Computed values

DFT-PBEsol gives a (110) superlattice of perovskite BaTiO3 and BaSnO3 (3 and 1 cation planes in turn, stress-free) (remark: not checked against measurements) a total energy relative to the perovskite end members (0.75 BaTiO3 + 0.25 BaSnO3) of -0.1 meV per formula unit.